## LaAgZn2 (Cmcm)
r²SCAN results
bare Drude plasma energy: 3.82 eV
minimum unscreened plasma energy over polarizations: 3.42 eV
lowest plasmon energy: 11.79 eV
plasmonic FOM (−Re ε/Im ε) at 633 nm: 0.43
solar absorptance of an opaque sample: 36 %
daylight transmission at 10 nm thickness: 26 %